formula; space group; system; method; remark; calculated E_g^dir [eV]
cubic AgAl5S8; F-43m; at 9 gigapascals; GGA-PBE; -; 1.584
Zn8S7Se; Fmm2; -; HSE06; doubtful; 1.759